DFT results

[ωB97M-V//PBE0-D3(BJ)] the gas-phase reaction SnBr4 + H2O → SnBr3(OH) + HBr (remark: not checked against measurements; the barrier from the reactants' complex may be much higher): enthalpy of activation at 298 K (one step, relative to separated reactants) = 76.7 kJ mol⁻¹, single-step Gibbs energy of the transition state relative to separated reactants at 298 K and 1 bar = 115 kJ mol⁻¹, single-step Gibbs energy of the transition state relative to separated reactants at 500 K and 1 bar = 142 kJ mol⁻¹, single-step Gibbs energy of the transition state relative to separated reactants at 700 K and 1 bar = 168 kJ mol⁻¹
[HSE06 (relaxed in HSE06)] oxygen interstitial (O_i) in a-In-Ga-Zn-O with In:Ga:Zn = 3:2:1, at a site where it rests at charge 0 as a peroxide ion, with O bonded to Ga at 1.93 Å, In at 2.28 Å, and O bonded to In at 2.25 Å, Fermi level at the conduction band minimum, against ½O2 (remark: a learned potential made the glass; not checked against measurements, and a related check on crystals missed; one site in one model; a lower form of another sort isn't counted): defect formation energy, q = -1 = 0.80 eV
[optB88-vdW//r2SCAN+rVV10] a-TiO₂ with a surface OH coverage of 4.1 per nm², tricarbonyl(cycloheptatriene)molybdenum adsorbed, lateral cell area: 1.46 nm² (remark: not checked against measurements; one patch of a glass that a learned potential made): molecular adsorption energy, E(surface + molecule) − E(surface) − E(molecule) = -1.19 eV
[RPBE//rev-vdW-DF2] Ta(CH₃)₂(NH₃)Cl₂* → Ta(CH₃)₂Cl₂* + NH₃* on the N-terminated ε-TaN(10-11) surface (remark: a stray imaginary mode, so a lower structure may lie near): activation energy (E_a) relative to the adsorbed reactant state = 0.82 eV